- Sc2RuB6 (space group Pmma): DFT-PBE ρ 4.92 g cm⁻³, signed distance to the hull of all other phases (positive above) -55 meV/atom, cohesive energy of the solid 6.59 eV/atom, DOS at the Fermi level 0.10 per eV per atom
- TiNiAs (space group P-62m), without spin polarization: DFT-r2SCAN ρ 7.36 g cm⁻³, cohesive energy of the solid 4.86 eV/atom, DOS at the Fermi level 1.09 per eV per atom
- Rb3GdF6 (space group P-3m1): DFT-r2SCAN ρ 4.48 g cm⁻³, cohesive energy of the solid 4.65 eV/atom
- ZrIrSi (space group Pnma): DFT-PBE ρ 10.63 g cm⁻³, signed distance to the hull of all other phases (positive above) -141 meV/atom, cohesive energy of the solid 7.16 eV/atom, DOS at the Fermi level 0.63 per eV per atom
- Co2RhSn3 (space group Cmmm): DFT-r2SCAN ρ 9.08 g cm⁻³, signed distance to the hull of all other phases (positive above) 100 meV/atom, cohesive energy of the solid 4.22 eV/atom, DOS at the Fermi level 0.34 per eV per atom
- MgV4O5 (space group R3m): r2SCAN+U ρ 5.15 g cm⁻³
- TlAuS2 (space group Pmmm): HSEsol ρ 7.76 g cm⁻³
- K2FeGaO4 (space group I-4): r2SCAN+rVV10 ρ 3.67 g cm⁻³, signed distance to the hull of all other phases (positive above) 36 meV/atom, cohesive energy of the solid 4.57 eV/atom
- La2MnPdO6 (space group P21/c): r2SCAN+U ρ 7.02 g cm⁻³, signed distance to the hull of all other phases (positive above) 49 meV/atom
- SrRh6As4 (space group I4mm): DFT-r2SCAN ρ 8.81 g cm⁻³, signed distance to the hull of all other phases (positive above) 210 meV/atom, cohesive energy of the solid 4.66 eV/atom, DOS at the Fermi level 0.71 per eV per atom
- KCaZr2F11 (space group P-1): DFT-r2SCAN ρ 3.14 g cm⁻³, cohesive energy of the solid 5.58 eV/atom
- cesium tetrafluoroargentate(III) (CsAgF4) (space group C2/m): DFT-r2SCAN ρ 4.76 g cm⁻³, signed distance to the hull of all other phases (positive above) 21 meV/atom, cohesive energy of the solid 3.09 eV/atom
- BaHg3Tl (space group I-4m2): DFT-r2SCAN ρ 10.43 g cm⁻³, cohesive energy of the solid 1.49 eV/atom, DOS at the Fermi level 0.50 per eV per atom
- CaSnN2 (space group R-3m): DFT-r2SCAN ρ 5.94 g cm⁻³, signed distance to the hull of all other phases (positive above) -85 meV/atom, cohesive energy of the solid 4.33 eV/atom
- Al3PSe3 (space group Cm): DFT-r2SCAN ρ 3.52 g cm⁻³, signed distance to the hull of all other phases (positive above) 19 meV/atom, cohesive energy of the solid 4.02 eV/atom
- lithium stannate (Li2SnO3) (space group C2/c): r2SCAN+U ρ 5.15 g cm⁻³; vs expt.: Li2SnO3 (β, C2/c): density 4.98 g/cm³ (single crystal, X-ray density, X-ray diffraction)